DFT results

Compound & Symmetry & System & Method & Result & experiment \\
\hline
Mg$_2$ZnS$_3$ & Cmc2$_1$ & - & an independent-particle absorption spectrum (r²SCAN+rVV10, shifted to G0W0's gap) & calculated height of the onset of absorption above the band gap 0.04 eV & - \\
Cu$_2$HgSiTeS$_3$ & Cm & - & an independent-particle absorption spectrum (r²SCAN+rVV10, shifted to HSE06's gap) & calculated height of the onset of absorption above the band gap 0.09 eV; birefringence at 589 nm 0.231; refractive index at 589 nm 3.18 & - \\
Mg$_3$ZnS$_4$ & P$\bar{4}$3m & - & an independent-particle absorption spectrum (r²SCAN, shifted to HSE06's gap) & calculated height of the onset of absorption above the band gap 0.02 eV; birefringence at 589 nm 0.000; refractive index at 589 nm 2.10 & - \\
smirnite (Bi$_2$O$_2$(TeO$_3$)) & - & gap: HSE06, wavelength: 589, thickness: 500 & an independent-particle absorption spectrum (r²SCAN, shifted to HSE06's gap) & calculated height of the onset of absorption above the band gap 0.26 eV; refractive index at 589 nm 2.29; birefringence at 589 nm 0.061 & refractive index = 2.36 (smirnite, at 589 nm, middle principal value) \\
LiNbO3-type zinc metastannate & R3c & - & an independent-particle absorption spectrum (r²SCAN, shifted to HSE06's gap) & calculated height of the onset of absorption above the band gap 0.58 eV; birefringence at 589 nm 0.034; refractive index at 589 nm 2.02 & - \\
Sr$_2$Mg$_3$H$_{10}$ & C2/m & - & an independent-particle absorption spectrum (r²SCAN, shifted to HSE06's gap) & calculated height of the onset of absorption above the band gap 0.50 eV; birefringence at 589 nm 0.018; refractive index at 589 nm 2.01 & - \\
rhombohedral antimony(III) telluride & - & - & an independent-particle absorption spectrum (r²SCAN+rVV10, shifted to G0W0's gap) & calculated height of the onset of absorption above the band gap 0.15 eV & - \\
Cd2SiO4 & R-3 & gap: HSE06, wavelength: 589, thickness: 500 & an independent-particle absorption spectrum (r²SCAN, shifted to HSE06's gap) & calculated height of the onset of absorption above the band gap 0.64 eV; refractive index at 589 nm 1.80; birefringence at 589 nm 0.013 & Cd2SiO4 (Fddd): size of the birefringence = 0.014 (at 589 nm) \\